Simulation summary

Formula	Space group	Case	Functional	Remark	Result	lab value
bare InN(0001)-2×2 surface with In adatoms	-	neutral Ga atom on In's site, 1.30 nm² simulation cell	rev-vdW-DF2//r2SCAN+rVV10	r2SCAN+rVV10 missed its lab check; its electronic state is in doubt	segregation energy from the fifth atomic layer to an adatom's place (negative if favourable) 0.99 eV; segregation energy from the fifth atomic layer to the top atomic layer (a threefold site) (negative if favourable) 0.02 eV; segregation energy E_seg in the third atomic layer relative to the fifth (negative if favourable) 0.02 eV	-
aluminum (Al)	#225	(354) surface, unreconstructed (111) vicinal	PBEsol	not checked against measurements	surface energy per unit area 1.09 J/m^2	Al (Fm-3m): mean surface energy = 0.98 J/m² (crystal-vapor)
gas-phase reaction Si(OH)(OtBu)3 → Si(OH)(OtBu)2 + OtBu	-	-	a collision-limit estimate on PBE0-D3(BJ)	not checked against measurements	log10(k∞,max/s⁻¹) at 200 °C -33.7; log10(k∞,max/s⁻¹) at 300 °C -24.1; log10(k∞,max/s⁻¹) at 400 °C -17.3	-
amorphous In-Ga-Zn oxide (In:Ga:Zn = 1:1:2)	-	In atom (bonded to 5 O at 2.07 to 2.27 Å), defect-free, quenched sample 5	LAK on r2SCAN geometries	such values missed their lab check, which had only other elements; a learned potential made the glass	¹¹⁵In nuclear quadrupole coupling constant (C_Q) -179 MHz	-
gas-phase reaction GaF3 → GaF2 + F	-	-	a collision-limit estimate on CCSD(T)//PBE0-D3(BJ)	not checked against measurements	log10(k∞,max/s⁻¹) at 200 °C -38.4; log10(k∞,max/s⁻¹) at 300 °C -28.6; log10(k∞,max/s⁻¹) at 400 °C -21.8	-
OH-terminated amorphous SiO2 (4.1 OH nm⁻²)	-	reaction O-[C4H12NSi]* + Hf(OiPr)4 → O-Hf(OiPr)3* + [C4H12NSi]OiPr (Hf(OiPr)4 = tetraisopropoxohafnium) at a full inhibitor layer of bis(dimethylamino)dimethylsilane (bound by SiMe2(NMe2)2 + H* → SiC4H12N* + C2H7N; 2.1 per nm²), 1.45 nm² supercell, gas pressure 10 Pa	transition-state theory on r2SCAN+rVV10	not checked against measurements; an unconfirmed saddle; one patch of a glass that a learned potential made; the slab has a lower form; with estimated vibrations	log10 of the site-normalised net rate (s⁻¹) at 150 °C, parallel reactions not considered -12.8; log10 of the site-normalised net rate (s⁻¹) at 250 °C, parallel reactions not considered -11.3; log10 of the site-normalised net rate (s⁻¹) at 350 °C, parallel reactions not considered -10.3	-
wet-etch step in which aqueous NH2OH, reacting through its O, breaks the Hf-O bond of Hf(OH)3-OHf(OH)3 (cluster model for HfO2)	-	3 additional explicit H₂O, etchant at 1 mol L⁻¹, path starting with binding of the new group at the metal center	LC-ωPBE-D3(BJ)/SMD//B3LYP-D4	this method missed its lab check; the change with temperature is unreliable; the metal has fewer neighbors than in many solids, so may react far more easily than its film; the metal may hold too few waters; ωB97M-V's barriers on metals are below measured ones; forms with a further bridge, which can be much lower, were left out	lg(k/s⁻¹) per bond from Eyring theory at 80 °C and c(etchant) = 1 mol/L 1.6	-
gas-phase dissociative electron attachment e⁻ + SnCl2(OiPr) → SnCl(OiPr)⁻ + Cl	-	-	PBE0-D3(BJ)//ωB97X-D3(BJ)	not checked against measurements	thermochemical onset at 0 K 0.76 eV	-